Computed values

Q: What does DFT-r2SCAN give for a Zn atom (bonded to 4 O; 3.35 Å from the defect) at interstitial H (charge -1; as a hydroxyl; nearest metals Zn at 2.4 Å, Ga at 2.6 Å, In at 2.6 Å, In at 2.7 Å and Ga at 2.9 Å) in a-InGaZnO$_{4}$ (low density, 5.24 g/cc) (remark: not checked against measurements; a learned potential made the glass; metals trap two of the electrons, and in HSE06 such forms are almost never as stable as charge +1; without the cell's charged background, about 0.2 eV higher per unit of positive charge; with the core hole its sign may differ)?
A: The initial-state Zn 1s binding-energy shift (relative to its element's mean in the defect-free film) is -0.25 eV and the initial-state Zn 1s binding-energy shift (relative to the same atom without the defect) is 0.04 eV.

Q: What does transition-state theory on rev-vdW-DF2//r2SCAN+rVV10 give for the reaction Ge2H6 → GeH2(GeH3)* + H* (opening one of the surface's Si-O bonds) on dried a-SiO$_{2}$ with strained, exposed Si sites and 1.4 free OH/nm² (1.45 nm² cell, gas at 10 Pa) (remark: this method missed its lab check on sticking probabilities; one patch of a glass that a learned potential made; the slab has a lower form)?
A: The Arrhenius activation energy of the reaction from the adsorbed state (250 °C) is 0.60 eV, the log10 of the rate constant of the reaction from the adsorbed state in s⁻¹ (250 °C) is 5.4, the log10 of the reverse rate constant in s⁻¹ (250 °C) is 2.1 and the log10 of the forward rate per site in s⁻¹, ignoring the reverse reaction (250 °C) is -2.8.